C on O's site with added H near the interface of amorphous HfO2 on amorphous In3GaZn2O8, 2.5 Å into the amorphous In3GaZn2O8 from interface 1
functional: DFT (r2SCAN)
remark: one site in one model; includes a wider rearrangement of the stack; its depth differs with its charge; the passivant doesn't stay bonded at the defect; not checked against measurements
H dissociation energy to interstitial H 6.3 Å into a-In$_{3}$GaZn$_{2}$O$_{8}$, E$_{F}$ at the VBM of a-In$_{3}$GaZn$_{2}$O$_{8}$: -0.68 eV
E$_{b}$ (positive if bound) vs. interstitial H 6.3 Å into amorphous In$_{3}$GaZn$_{2}$O$_{8}$, E$_{F}$ at mid-gap of amorphous In$_{3}$GaZn$_{2}$O$_{8}$: -0.68 eV
binding energy (positive if bound) relative to interstitial H 6.3 Å into the amorphous In$_{3}$GaZn$_{2}$O$_{8}$, Fermi level at the CBM of amorphous In$_{3}$GaZn$_{2}$O$_{8}$: -0.68 eV